First-principles data

Sn2Si3C5 (Cm) / PW91 / mean electron mass: 0.30 electron masses
Sc2Ti2O7 (C2/m), uniaxially strained by +1.5% along [100], zero transverse strain / r2SCAN / mean electron mass: 3.15 electron masses
cubic perovskite strontium hafnium sulfide / PBEsol / mean electron mass: 0.21 electron masses
Li8SiGeO8 (Amm2) / PBE / mean electron mass: 0.64 electron masses
8H-ZnS (P63mc) / LDA / mean electron mass: 0.17 electron masses [experiment: ZnS (phase not stated): electron mass 0.28 m_e (300 K)]
Y2BiSbO7 (Imma) / BLYP / mean electron mass: 0.71 electron masses
AgNbO2S (Ima2) / PBE / mean electron mass: 1.56 electron masses
SiGe (R3m) / r2SCAN / mean electron mass: 0.27 electron masses